At the r2SCAN with HSE06 band edges level, magnesium incorporated on the lanthanum sublattice (Mg_La) in LaGaOS2 (space group Pbcm) (at the allowed chemical potentials that minimize its formation energy) shows a formation energy for E_F in the middle of the band gap of 1.08 eV.
According to r2SCAN with HSE06 band edges, a lithium vacancy defect (Vac_Li) in Li8Ta2O9 (space group P-1) (site multiplicity 2, Wyckoff letter i, coordinates 0.45, 0.12, 0.26) has a 0–0 transition energy for electron capture starting from charge state 0 of 3.94 eV, a structural relaxation energy after a defect of charge 0 captures an electron of 1.69 eV, a ⟨ħω⟩ (e⁻ capture, initial q = 0) of 61 meV, a lower-bound estimate of the Huang–Rhys parameter S for electron trapping in charge state 0 of 27.5, a classical barrier height E_b for radiationless electron capture at defect charge 0 of 0.75 eV and a free-to-bound emission peak (radiative electron capture, initial q = 0) of 2.25 eV.
At the HSE06 level, Ba6Hf5S16 (001) (space group I4/mmm) (top layer S, then Ba, from the bulk band edges) shows an E_vac − E_CBM of 3.23 eV.
According to r2SCAN, a (100) slab of MgSiP2 (magnesium silicon phosphide) (space group Pna2_1) (top layer P, then Mg) has an onset of empty surface states below the bulk CB edge of 0.43 eV and an azimuthally averaged tensile surface stress of 0.4 N/m.